Computed values

crystal	symmetry	theory	remark	energy relative to the composition-weighted average of Sr2SiO4 and Sr2GeO4 in their P21/c forms [meV atom⁻¹]
Sr8Si3GeO16	P1, No. 1	AM05	doubtful: it includes the strain energy of another functional's geometry	3.606